Calculated properties

Ti3MoC3 (Cmcm) by r²SCAN => net magnetic moment μ 0.00 μB per atom
BaTe8Zr4 (#164), spin-orbit: if heavy by the Boltzmann equation for a metal (r2SCAN, scaled by Ziman's formula, with PBEsol's spin-orbit correction) => r2SCAN Ziman electron-phonon resistivity at 77 K, SOC-corrected where applicable 28.35 μΩ cm
B3 beryllium telluride, temperature: 300 by Boltzmann equation in PBEsol => average phonon thermal conductivity at 300 K from Boltzmann transport with the PBEsol functional 84.52 W/m·K, lattice thermal conductivity along the least conductive direction at 300 K (BTE, PBEsol) 84.52 W/m·K, PBEsol-BTE phonon thermal conductivity anisotropy factor (maximum/minimum) at T = 300 K 1.00, phonon ⟨Γ/ω⟩ at 300 K (PBEsol, BTE) 0.16 %, fraction of lattice thermal conductivity due to wave-like tunneling at 300 K from the Boltzmann transport equation with PBEsol 0.25 %
cubic perovskite strontium chromite by r2SCAN+DMFT at 600 K => sensitivity of the electrical resistivity to a factor-of-ten decrease in the assumed scattering rate 21 %, κ_el (DMFT, PM phase, T = 600 K) 3.8 W/m·K